Computed values

Rb₂CeThS₄ [P2/m] by r2SCAN+rVV10 -> electron occupation of the 4p subshell per rubidium atom 6.0, occupied Rb 4p band center relative to the Fermi level -12.75 eV, electron occupation of the 5d subshell per cerium atom 1.8, electron occupation of the 4f subshell per cerium atom 1.3, occupied Ce 4f band center relative to the Fermi level -0.86 eV, electron occupation of the 6d subshell per thorium atom 2.4
Ba₈Rh₃F [R3̄m] by r2SCAN+rVV10 -> electron occupation of the 5p subshell per barium atom 6.0, occupied Ba 5p band center relative to the Fermi level -13.99 eV, electron occupation of the 4d subshell per rhodium atom 9.1, occupied Rh 4d band center relative to the Fermi level -1.74 eV, electron occupation of the 2p subshell per fluorine atom 5.8, occupied F 2p band center relative to the Fermi level -6.75 eV
C₁₀H₁₁Cl₂NO₂ [Pc] by r2SCAN+rVV10 -> electron occupation of the 2p subshell per carbon atom 2.8, centre of gravity of the occupied C 2p states with respect to the top of the valence band -4.60 eV, electron occupation of the 1s subshell per hydrogen atom 0.7, centre of gravity of the occupied H 1s states with respect to the top of the valence band -5.01 eV, electron occupation of the 2p subshell per oxygen atom 4.3, centre of gravity of the occupied O 2p states with respect to the top of the valence band -3.92 eV
Rb₂Ag₂SrI₆ [C2/m] by r2SCAN+rVV10 -> electron occupation of the 4p subshell per rubidium atom 6.0, centre of gravity of the occupied Rb 4p states with respect to the top of the valence band -10.33 eV, electron occupation of the 4d subshell per silver atom 9.9, centre of gravity of the occupied Ag 4d states with respect to the top of the valence band -2.93 eV, electron occupation of the 5p subshell per iodine atom 5.6, centre of gravity of the occupied I 5p states with respect to the top of the valence band -1.51 eV
NiSb(PO4)2 [P21/m] by r2SCAN+U -> electron occupation of the 3p subshell per phosphorus atom 1.1, centre of gravity of the occupied P 3p states with respect to the top of the valence band -6.91 eV, electron occupation of the 2p subshell per oxygen atom 5.0, centre of gravity of the occupied O 2p states with respect to the top of the valence band -4.83 eV
Cs₆VP₄ [P6₃mc] by r2SCAN+rVV10 -> electron occupation of the 5p subshell per cesium atom 5.9, occupied Cs 5p band center relative to the Fermi level -9.60 eV, electron occupation of the 3d subshell per vanadium atom 3.8, occupied V 3d band center relative to the Fermi level -1.55 eV, electron occupation of the 3p subshell per phosphorus atom 4.3, occupied P 3p band center relative to the Fermi level -1.26 eV
MgPdPt [P63/mmc] by DFT (r2SCAN) -> electron occupation of the 4d subshell per palladium atom 9.6, occupied Pd 4d band center relative to the Fermi level -2.90 eV, electron occupation of the 5d subshell per platinum atom 9.3, occupied Pt 5d band center relative to the Fermi level -2.81 eV
Ca₄InGe₄ [C2/c] by DFT (r2SCAN) -> electron occupation of the 4p subshell per germanium atom 3.5, occupied Ge 4p band center relative to the Fermi level -2.26 eV
KTl₄F₅ [I4/m] by DFT (r2SCAN) -> electron occupation of the 3p subshell per potassium atom 6.0, centre of gravity of the occupied K 3p states with respect to the top of the valence band -10.83 eV, electron occupation of the 6s subshell per thallium atom 1.7, centre of gravity of the occupied Tl 6s states with respect to the top of the valence band -2.63 eV, electron occupation of the 6p subshell per thallium atom 0.6, centre of gravity of the occupied Tl 6p states with respect to the top of the valence band -2.69 eV
BaPdAgAu [R3m] by DFT (r2SCAN) -> electron occupation of the 5p subshell per barium atom 6.0, occupied Ba 5p band center relative to the Fermi level -13.87 eV, electron occupation of the 4d subshell per palladium atom 9.6, occupied Pd 4d band center relative to the Fermi level -2.29 eV, electron occupation of the 4d subshell per silver atom 9.9, occupied Ag 4d band center relative to the Fermi level -4.58 eV
Ba₃Al₂As₄ [Pnma] by r2SCAN+rVV10 -> electron occupation of the 5p subshell per barium atom 6.0, centre of gravity of the occupied Ba 5p states with respect to the top of the valence band -13.32 eV, electron occupation of the 3p subshell per aluminum atom 1.9, electron occupation of the 4s subshell per arsenic atom 1.6, centre of gravity of the occupied As 4s states with respect to the top of the valence band -9.85 eV, electron occupation of the 4p subshell per arsenic atom 4.5
TmNi₃Ga₂ [P6/mmm] by DFT (r2SCAN) -> electron occupation of the 5d subshell per thulium atom 2.1, occupied Tm 5d band center relative to the Fermi level -3.15 eV, electron occupation of the 3d subshell per nickel atom 8.9, occupied Ni 3d band center relative to the Fermi level -2.23 eV, electron occupation of the 4s subshell per gallium atom 1.1, occupied Ga 4s band center relative to the Fermi level -7.45 eV